r2SCAN linear response, Monte Carlo run on CrO (P42/mmc, no. 131), transition: Néel finished: Néel temperature by linear response = 365 K
r2SCAN linear response, Monte Carlo run on CsTi2ICl4 (C2/m, no. 12) finished: Néel temperature by linear response = 124 K
r2SCAN linear response, Monte Carlo run on CoOF (Pmn21, no. 31), transition: Néel finished: Néel temperature by linear response = 744 K
r2SCAN linear response, Monte Carlo run on KLaCo2O5 (P4/mmm, no. 123) finished: Néel temperature by linear response = 778 K